Relaxed structures from a DFT study of an ordered monolayer of the alcohol C18H38O (R-OH → RO* + H*, R = octadecyl, H* on a surface anion) on bare rutile TiO2(110)

They can include metastable forms, forms that only their symmetry keeps from distorting, and reference structures, such as a clean host or a free molecule. Many lattices were held, and may come from another functional. Learned potentials proposed many of the starting structures, and made any amorphous part.

A slab (36 C, 82 H, 41 O and 18 Ti atoms), relaxed in rev-vdW-DF2 with the first 27 atoms held:
177
Lattice="-8.5913 1.7433 0 1.4492 -6.9734 0 0 0 54" pbc="T T F"
H -6.449 -4.726 1
H -4.068 -2.983 1
H -1.687 -1.239 1
H -3.322 -5.462 1.433
H -0.941 -3.719 1.433
O -4.658 -3.648 1.391
O -2.277 -1.905 1.391
H -7.152 -0.232 1.433
O -8.488 1.582 1.391
O -0.466 -4.358 2.001
O -6.676 -0.872 2.001
O -4.296 0.872 2.001
O -5.202 -5.382 3.27
Ti -1.656 -5.23 3.27
O -2.821 -3.639 3.27
Ti -4.761 -3.487 3.27
Ti 0.725 -3.487 3.27
O -6.701 -3.335 3.27
O -0.441 -1.895 3.27
Ti -2.381 -1.743 3.27
O -4.321 -1.591 3.27
Ti -5.486 0 3.27
Ti 0 0 3.27
O -1.94 0.152 3.27
O -0.466 -4.358 4.538
O -6.676 -0.872 4.538
O -4.296 0.872 4.538
O -7.111 -5.199 5.308
O -4.78 -3.495 5.309
O -2.377 -1.731 5.285
O -2.395 -4.206 6.519
Ti -3.612 -2.651 6.453
O -0.018 -2.464 6.51
Ti -1.127 -0.822 6.458
O -0.906 -6.248 6.579
Ti -2.845 -6.097 6.602
Ti -0.47 -4.346 6.575
O -7.115 -2.759 6.603
O -4.731 -1.013 6.575
Ti -6.673 -0.849 6.579
O -6.229 1.025 6.555
Ti -5.951 -4.342 6.761
O -2.339 -1.784 7.8
O -4.703 -3.481 7.878
O -0.007 -0.04 7.878
O -2.888 -6.028 8.566
O -0.519 -4.272 8.557
O -6.729 -0.796 8.559
Ti -2.395 -1.717 9.564
Ti 0.683 -3.421 9.731
O -6.718 -3.279 9.793
O -4.285 -1.519 9.834
O -2.012 0.156 9.819
Ti -1.743 -5.222 9.944
Ti -5.476 0.115 9.942
Ti 1.392 -6.912 10.035
O -5.246 -5.358 9.978
O -2.814 -3.568 10.009
Ti -4.803 -3.405 10.012
O -0.478 -1.871 10.033
O -2.855 -6.075 11.12
O -0.386 -4.429 11.179
O -6.633 -0.946 11.175
H 0.138 -5.112 11.673
H -6.143 -1.65 11.672
O 1.232 -6.702 11.846
O -4.859 -3.172 11.858
H -3.288 -1.919 12.354
H -3.039 -3.662 12.699
C -3.785 -2.845 12.732
H 0.018 -1.532 12.815
C -0.022 -0.451 13.053
H -6.177 -5.389 13.467
H -2.109 -0.385 13.558
H 0.226 -4.972 13.739
H -6.181 -1.642 13.829
H -4.798 -0.54 13.753
C -1.142 -0.153 14.043
C -4.26 -2.6 14.157
C -5.209 -1.41 14.304
H -4.736 -3.521 14.545
C 0.283 -5.694 14.575
H -3.357 -2.429 14.774
H -1.039 -0.856 14.893
H -1.839 -5.658 14.983
H -7.357 -3.738 15.101
H -1.053 -3.309 15.274
H -7.357 -0.054 15.43
H -5.969 1.039 15.354
C -0.893 -5.45 15.521
C -5.453 -1.019 15.762
C -6.388 0.179 15.913
C -0.937 -4.038 16.101
H -4.483 -0.791 16.246
H -5.875 -1.885 16.311
H -0.847 -6.181 16.354
H -3.033 -4.08 16.649
H 0.035 -3.806 16.581
H -2.238 -1.697 16.895
H -5.673 -4.32 16.962
H -8.524 1.574 17.016
C -2.06 -3.843 17.121
C -6.631 0.586 17.366
C -6.108 -5.18 17.51
C -2.113 -2.435 17.713
H -1.934 -4.577 17.942
H -7.062 -0.273 17.919
H -5.661 0.808 17.852
H -1.141 -2.2 18.189
H -4.207 -2.49 18.259
H -3.421 -0.106 18.489
H 0.336 -5.525 18.597
H -6.85 -2.705 18.557
C -3.236 -2.247 18.733
C -6.366 -4.775 18.96
C -7.291 -3.566 19.099
C -3.296 -0.835 19.314
H -5.401 -4.557 19.458
H -8.255 1.339 19.506
H -3.107 -2.977 19.558
H -2.324 -0.591 19.789
H -5.39 -0.888 19.86
H -3.157 -5.474 20.074
H -0.848 -3.908 20.191
H 0.562 -2.837 20.155
C -4.419 -0.641 20.333
C -7.554 -3.166 20.55
C 0.117 -3.698 20.694
C -4.479 0.775 20.904
H 0.595 -5.771 21.091
H -6.589 -2.954 21.052
H -4.289 -1.365 21.162
H -2.058 -5.952 21.376
H -6.574 0.728 21.456
H -4.357 -3.862 21.662
H -0.608 -1.228 21.742
H -2.024 -2.289 21.786
C -5.6 0.975 21.924
C -0.145 -3.3 22.147
C -1.058 -2.082 22.287
C -4.205 -4.581 22.491
H -7.771 -1.353 22.65
H -0.595 -4.159 22.684
H -5.469 0.253 22.754
H -3.222 -4.328 22.936
H -6.284 -4.632 23.096
H -0.314 -6.572 23.31
H -5.485 -2.244 23.256
H -3.185 -0.65 23.346
C -5.3 -4.379 23.539
C -1.318 -1.67 23.736
C -2.224 -0.445 23.857
C -5.344 -2.956 24.094
H -0.354 -1.463 24.239
H -1.774 -2.519 24.284
H -5.149 -5.092 24.374
H -4.361 -2.708 24.541
H -7.424 -2.999 24.69
H -2.9 -5.971 24.836
H -6.658 -0.612 24.792
H -1.479 -4.921 24.857
C -6.444 -2.733 25.131
C -2.504 -0.018 25.298
C -1.963 -5.764 25.386
C -6.498 -1.295 25.648
H -2.968 -0.86 25.847
H -1.547 0.192 25.814
H -6.293 -3.427 25.982
H -5.511 -1.025 26.07
H 0.01 -3.062 26.295
C -7.586 -1.068 26.696
C -2.294 -5.347 26.818
H -2.937 -4.452 26.839
H -7.616 -0.018 27.03
H -1.379 -5.116 27.386
H -4.274 0.821 27.353
H -7.416 -1.697 27.585

A slab (36 C, 82 H, 41 O and 18 Ti atoms), relaxed in rev-vdW-DF2 with the first 27 atoms held:
177
Lattice="-8.5913 1.7433 0 1.4492 -6.9734 0 0 0 54" pbc="T T F"
H -6.449 -4.726 1
H -4.068 -2.983 1
H -1.687 -1.239 1
H -3.322 -5.462 1.433
H -0.941 -3.719 1.433
O -4.658 -3.648 1.391
O -2.277 -1.905 1.391
H -7.152 -0.232 1.433
O -8.488 1.582 1.391
O -0.466 -4.358 2.001
O -6.676 -0.872 2.001
O -4.296 0.872 2.001
O -5.202 -5.382 3.27
Ti -1.656 -5.23 3.27
O -2.821 -3.639 3.27
Ti -4.761 -3.487 3.27
Ti 0.725 -3.487 3.27
O -6.701 -3.335 3.27
O -0.441 -1.895 3.27
Ti -2.381 -1.743 3.27
O -4.321 -1.591 3.27
Ti -5.486 0 3.27
Ti 0 0 3.27
O -1.94 0.152 3.27
O -0.466 -4.358 4.538
O -6.676 -0.872 4.538
O -4.296 0.872 4.538
O -4.739 -3.512 5.296
O -2.327 -1.749 5.308
O -8.582 1.712 5.324
Ti -3.52 -2.622 6.402
Ti -5.977 -4.415 6.536
O -7.086 -2.776 6.533
O -4.713 -1.043 6.533
O -0.894 -6.282 6.559
O -2.393 -4.219 6.579
O -0.008 -2.473 6.607
Ti -6.646 -0.896 6.606
Ti -4.273 0.852 6.621
O -6.215 1.015 6.57
Ti -0.443 -4.372 6.676
Ti -1.126 -0.853 6.656
O -4.747 -3.476 7.832
O -7.108 -5.212 7.882
O -2.399 -1.761 7.876
O -0.414 -4.428 8.554
O -6.611 -0.907 8.56
O -4.275 0.827 8.566
Ti -4.737 -3.507 9.608
Ti -2.321 -1.812 9.726
O -0.411 -1.917 9.821
Ti -1.679 -5.337 9.902
O -2.829 -3.68 9.899
Ti -7.76 -1.715 9.875
O -5.165 -5.349 10.002
O -6.65 -3.353 9.989
O -4.271 -1.667 10.042
Ti -5.449 -0.035 10.049
O -1.919 0.094 9.96
Ti -7.108 -5.236 10.099
O -6.694 -0.876 11.12
O -4.253 0.86 11.131
O -0.488 -4.315 11.171
H -0.977 -3.615 11.677
O -1.933 -2.056 11.952
O -0.065 -0.123 11.954
H -1.256 -1.332 12.16
H -3.949 -2.182 12.374
H -5.266 -5.218 12.656
H -6.329 -2.9 12.718
C -3.01 -2.062 12.935
C -6.301 -5.046 13.016
H -2.914 0.063 12.985
C -6.45 -3.62 13.549
H -0.011 -5.148 13.588
H -2.872 -2.944 13.587
C -3.015 -0.764 13.71
H -5.162 -0.607 13.811
H -7.941 1.199 13.828
H -5.596 -3.458 14.238
H -7.618 -1.169 14.181
C 0.834 -5.069 14.293
H -2.707 -5.383 14.442
H -2.138 -0.726 14.384
C -4.299 -0.553 14.502
C -7.761 -1.944 14.961
H 0.674 -5.844 15.07
H -1.316 -3.398 15.091
H -4.438 -1.364 15.245
C -4.289 0.798 15.206
H -6.431 1.01 15.352
H -6.883 -1.864 15.632
C -0.439 -3.383 15.766
H -0.203 -1.227 15.8
H -1.954 -6.11 15.867
H -3.892 -3.744 15.929
C -5.549 1.08 16.013
H -0.612 -4.2 16.494
C -0.397 -2.047 16.518
H -2.541 -1.737 16.61
C -4.075 -4.528 16.691
H -6.215 -4.227 16.742
H -5.686 0.291 16.779
H -8.125 -0.302 17.212
H 0.021 -6.552 17.315
C -1.676 -1.731 17.301
H -3.213 -4.476 17.384
C -5.36 -4.208 17.446
H -5.112 -2.06 17.422
H -1.871 -2.543 18.028
C -1.633 -0.39 18.041
H -3.776 -0.073 18.105
H -5.562 -5.009 18.184
C -5.318 -2.861 18.16
H -7.455 -2.535 18.201
H -0.777 -0.385 18.743
H -1.22 -4.886 18.808
C -2.92 -0.064 18.807
H -4.464 -2.846 18.864
C -6.605 -2.537 18.911
H -6.338 -0.392 18.927
C -1.431 -5.693 19.538
H -3.125 -0.871 19.537
H -3.574 -5.372 19.586
H -6.821 -3.349 19.634
C -6.552 -1.203 19.649
H -0.099 -2.626 19.698
H -0.581 -5.684 20.247
C -2.722 -5.364 20.293
H -2.477 -3.212 20.292
H -5.699 -1.208 20.355
C -7.838 -0.881 20.405
H -7.579 1.267 20.414
C -2.682 -4.019 21.023
H -4.383 0.804 21.024
H -4.824 -3.693 21.084
H 0.542 -3.434 21.131
C -7.789 0.456 21.14
H -1.336 -0.963 21.188
H -1.826 -4.008 21.725
C -3.968 -3.694 21.786
H -3.721 -1.543 21.806
H -6.935 0.458 21.844
H -7.358 -4.052 21.924
C -0.485 -0.967 21.897
H -4.177 -4.507 22.509
C -3.92 -2.357 22.53
C 1.013 -6.609 22.643
H -6.061 -2.046 22.608
H -0.699 -1.783 22.614
H -1.124 -6.274 22.681
H -3.061 -2.355 23.226
C -5.201 -2.042 23.305
H -4.937 0.107 23.332
C -0.277 -6.285 23.395
H -6.731 -4.875 23.354
H 0.016 -4.141 23.429
H -5.4 -2.856 24.029
C -5.162 -0.706 24.049
C -0.227 -4.953 24.143
H -2.356 -4.599 24.138
H -7.298 -0.387 24.057
H -1.947 -0.125 24.112
H -4.771 -5.188 24.836
H -4.322 -0.711 24.771
C -6.465 -0.385 24.784
H 0.608 -4.973 24.869
C -1.528 -4.612 24.87
H -1.24 -2.447 24.925
H -6.688 -1.198 25.498
C -6.438 0.952 25.525
H -1.769 -5.423 25.581
C -1.478 -3.277 25.613
H -7.406 1.162 26.009
H -2.442 -3.047 26.094
H -5.661 0.961 26.306
H -0.703 -3.286 26.397

A slab (18 C, 42 H, 27 O and 12 Ti atoms), relaxed in rev-vdW-DF2 with the first 18 atoms held:
99
Lattice="-6.2106 3.4867 0 -4.7614 -3.4867 0 0 0 54" pbc="T T F"
H -10.278 0.504 1
H -7.898 2.247 1
H -7.152 -0.232 1.433
H -4.771 1.511 1.433
O -8.488 1.582 1.391
O -6.107 3.325 1.391
O -6.676 -0.872 2.001
O -4.296 0.872 2.001
Ti -2.381 -1.743 3.27
O -4.321 -1.591 3.27
O -9.032 -0.152 3.27
Ti -5.486 0 3.27
Ti 0 0 3.27
O -1.94 0.152 3.27
O -6.651 1.591 3.27
Ti -3.105 1.743 3.27
O -6.676 -0.872 4.538
O -4.296 0.872 4.538
O -10.932 -0.018 5.304
O -8.559 1.719 5.301
Ti -6.661 -0.873 6.54
O -2.33 0.706 6.548
Ti -9.72 0.88 6.457
O -4.719 -1.043 6.551
O -8.589 -0.732 6.594
O -6.219 1.001 6.597
Ti -7.26 2.682 6.638
Ti -4.254 0.838 6.693
O -2.374 -1.726 7.844
O -6.197 3.474 7.895
O -6.646 -0.934 8.572
O -4.241 0.804 8.583
Ti -8.575 1.714 9.625
Ti -7.77 -1.762 9.938
O -8.972 -0.148 9.925
Ti -5.51 -0.101 9.899
O -6.666 1.544 9.928
O -4.265 -1.625 9.99
O -1.943 0.07 10.068
Ti -6.158 3.418 10.152
O -6.644 -0.907 11.105
O -4.347 0.916 11.211
H -4.874 1.538 11.764
O -5.913 3.299 11.964
H -3.38 -1.183 12.171
H -8.724 -0.008 12.643
C -9.75 0.293 12.947
C -3.615 -1.684 13.123
H -4.659 -1.402 13.35
H -2.429 0.805 13.287
H -9.984 -0.223 13.899
H -7.84 2.03 13.969
C -2.668 -1.143 14.194
C -2.732 0.386 14.266
H -6.475 -0.532 14.449
H -3.787 0.694 14.418
H -5.572 -2.776 15.212
H -2.918 -1.578 15.182
C -6.74 -0.964 15.435
C -1.869 0.998 15.367
H -7.797 -0.682 15.613
H -5.696 1.619 15.62
H -4.805 -0.625 16.346
H -2.155 0.567 16.348
C -5.862 -0.341 16.52
C -5.97 1.181 16.601
H -9.68 0.27 16.793
H -7.026 1.468 16.772
H -6.131 -0.778 17.503
H -4.038 1.506 17.523
C -5.094 1.796 17.692
C -9.957 -0.168 17.773
H -4.802 -3.365 17.942
H -2.696 -1.078 17.969
H -8.024 0.156 18.692
H -5.372 1.358 18.672
C -2.973 -1.519 18.948
C -9.08 0.445 18.864
H -4.028 -1.23 19.119
H -1.893 1.054 19.16
H -9.355 0.006 19.844
H -7.251 2.285 19.871
C -2.095 -0.911 20.042
C -2.194 0.612 20.131
H -5.905 -0.312 20.349
H -3.252 0.904 20.277
H -2.373 -1.354 21.019
H -5.045 -2.572 21.102
C -6.102 -2.272 21.247
C -6.188 -0.748 21.328
H -7.239 -0.446 21.5
H -5.101 1.835 21.526
H -4.253 -0.451 22.243
H -1.648 0.779 22.218
C -5.301 -0.145 22.42
C -5.388 1.379 22.488
H -6.415 1.71 22.714
H -4.723 1.792 23.264
H -5.584 -0.579 23.397

A slab (18 C, 42 H, 27 O and 12 Ti atoms), relaxed in rev-vdW-DF2 with the first 18 atoms held:
99
Lattice="4.7614 3.4867 0 -3.8299 5.23 0 0 0 54" pbc="T T F"
H -3.136 5.734 1
H -0.756 7.477 1
H -0.01 4.998 1.433
H 2.371 6.741 1.433
O -1.346 6.812 1.391
O 1.035 8.555 1.391
O -1.915 2.615 2.001
O 0.466 4.358 2.001
Ti 0 0 3.27
Ti 2.381 1.743 3.27
O 0.441 1.895 3.27
Ti -0.725 3.487 3.27
O 2.821 3.639 3.27
O -1.89 5.078 3.27
Ti 1.656 5.23 3.27
O 0.491 6.821 3.27
O -1.915 2.615 4.538
O 0.466 4.358 4.538
O -3.824 5.222 5.306
O -1.434 6.975 5.304
Ti 0.465 4.356 6.536
Ti -0.277 7.822 6.465
O 0.045 2.468 6.577
O 2.409 4.199 6.584
O -1.459 4.508 6.558
Ti -2.736 6.022 6.634
O 0.917 6.249 6.565
Ti -1.908 2.611 6.7
O -3.809 5.237 7.891
O -1.42 6.939 7.852
O -1.906 2.651 8.587
O 0.457 4.392 8.569
Ti -1.431 6.984 9.633
O 0.506 1.925 9.945
Ti -0.659 3.57 9.941
O 2.796 3.606 9.901
Ti 1.606 5.224 9.896
O 0.503 6.847 9.983
Ti -0.012 0.042 10.144
O -1.875 5.114 10.058
O 0.509 4.361 11.103
O -1.845 2.556 11.221
H -1.324 1.918 11.762
O 4.475 3.655 11.955
H -0.684 6.441 12.09
H 2.535 3.56 12.685
C 3.547 3.174 12.935
C -0.312 6.886 13.029
H 0.723 6.513 13.133
H -1.644 4.467 13.246
H 3.844 3.612 13.907
H 1.611 1.526 14.058
H -0.181 4.453 14.237
C -1.221 4.836 14.199
C -1.186 6.367 14.171
H 2.355 5.824 14.46
H -0.811 6.753 15.139
H -3.061 4.62 15.322
C -2.013 4.262 15.372
C 2.756 6.22 15.414
H -0.956 2.377 15.474
H 1.538 3.72 15.674
H -1.607 4.655 16.324
H 0.912 6.006 16.527
C 1.95 4.112 16.625
C 1.957 5.64 16.582
H 2.995 3.743 16.679
H 0.729 1.616 16.901
H 2.363 6.032 17.535
H 0.108 3.908 17.743
C 1.146 2.012 17.847
C 1.153 3.54 17.798
H 2.19 1.643 17.894
H 0.85 8.239 18.126
H 1.563 3.936 18.747
C 0.356 1.443 19.026
H -0.687 1.818 18.982
H -2.448 4.771 19.116
C -3.49 5.145 19.072
H 0.03 6.142 19.366
H 0.777 1.835 19.972
H 3.268 3.206 20.208
H 1.515 6.166 20.322
C 0.471 6.537 20.302
C 0.482 8.065 20.252
H -0.743 4.055 20.599
H 0.903 8.459 21.197
C -0.311 4.442 21.542
C -0.291 5.97 21.5
H -1.332 6.349 21.482
H 0.73 4.063 21.576
H 3.209 5.422 21.828
H 0.158 6.357 22.436
C -1.094 3.872 22.726
H -2.132 4.253 22.69
H -0.086 1.938 22.832
C -1.109 2.343 22.752
H 3.07 5.441 23.602
H -0.66 4.256 23.668

A slab (18 C, 42 H, 27 O and 12 Ti atoms), relaxed in rev-vdW-DF2 with the first 18 atoms held:
99
Lattice="-6.2106 3.4867 0 -4.7614 -3.4867 0 0 0 54" pbc="T T F"
H -10.278 0.504 1
H -7.898 2.247 1
H -7.152 -0.232 1.433
H -4.771 1.511 1.433
O -8.488 1.582 1.391
O -6.107 3.325 1.391
O -6.676 -0.872 2.001
O -4.296 0.872 2.001
Ti -2.381 -1.743 3.27
O -4.321 -1.591 3.27
O -9.032 -0.152 3.27
Ti -5.486 0 3.27
Ti 0 0 3.27
O -1.94 0.152 3.27
O -6.651 1.591 3.27
Ti -3.105 1.743 3.27
O -6.676 -0.872 4.538
O -4.296 0.872 4.538
O -10.95 0.002 5.304
O -8.572 1.737 5.301
Ti -9.729 0.89 6.457
Ti -4.266 0.852 6.541
O -4.719 -1.025 6.573
O -8.606 -0.728 6.565
O -2.349 0.71 6.571
O -6.219 1.019 6.573
Ti -7.271 2.69 6.636
Ti -6.672 -0.859 6.694
O -8.576 1.739 7.843
O -6.195 3.471 7.893
O -6.694 -0.864 8.584
O -4.29 0.881 8.573
Ti -2.396 -1.746 9.625
O -4.301 -1.581 9.923
Ti -5.448 0.061 9.909
Ti -3.177 1.714 9.929
O -9 -0.105 10.007
O -1.964 0.115 10.004
O -6.71 1.563 9.972
Ti -0.017 0.003 10.135
O -4.324 0.897 11.101
O -6.631 -0.93 11.233
H -6.156 -1.559 11.818
O -4.7 -3.412 11.951
H -3.477 -1.085 12.258
H -8.94 -0.002 12.583
C -9.922 0.368 12.939
C -3.681 -1.618 13.202
H -2.519 0.836 13.415
H -4.694 -1.295 13.51
H -10.183 -0.196 13.856
H -7.86 2.044 13.951
C -2.674 -1.146 14.249
C -2.753 0.377 14.395
H -6.504 -0.54 14.573
H -3.802 0.664 14.604
H -2.874 -1.631 15.225
H -5.557 -2.787 15.274
C -1.85 0.975 15.47
C -6.736 -0.989 15.56
H -5.674 1.589 15.71
H -7.79 -0.721 15.766
H -4.783 -0.654 16.434
H -2.098 0.529 16.453
C -5.835 -0.366 16.625
C -5.939 1.157 16.696
H -9.644 0.245 16.869
H -6.993 1.446 16.876
H -6.087 -0.797 17.614
H -3.997 1.482 17.598
C -5.051 1.774 17.776
C -9.912 -0.19 17.853
H -4.754 -3.385 18.032
H -2.636 -1.103 18.037
H -7.97 0.128 18.756
H -5.319 1.34 18.759
C -9.023 0.421 18.935
C -2.91 -1.542 19.018
H -6.584 -2.46 19.222
H -3.964 -1.25 19.193
H -9.292 -0.014 19.918
H -7.184 2.255 19.933
C -2.026 -0.937 20.108
C -2.121 0.586 20.194
H -3.178 0.88 20.343
H -5.833 -0.338 20.405
H -2.302 -1.378 21.086
H -4.969 -2.597 21.158
C -6.025 -2.297 21.307
C -6.111 -0.772 21.386
H -7.162 -0.471 21.562
H -5.027 1.813 21.579
H -4.172 -0.473 22.291
H -1.567 0.755 22.279
C -5.22 -0.169 22.473
C -5.309 1.356 22.543
H -6.335 1.685 22.773
H -4.641 1.769 23.315
H -5.497 -0.602 23.452
